Ga<sub>2</sub>Na<sub>8</sub>O<sub>7</sub> [P2<sub>1</sub>/c, No. 14], gallium self-interstitial (Ga<sub>i</sub>) by HSE06 (remark: further charges may be stable) -> ε(+1/+3) − E<sub>v</sub> 2.70 eV, E<sub>c</sub> − ε(+1/+3) 1.28 eV, ε(0/+1) − E<sub>v</sub> 3.90 eV, E<sub>c</sub> − ε(0/+1) 0.07 eV
HfZrO4 [Pc], La on Zr's site next to Si on Hf's site, an ordered alloy by HSE06 -> ε(-1/0) − E<sub>v</sub> 0.94 eV, E<sub>c</sub> − ε(-1/0) 4.64 eV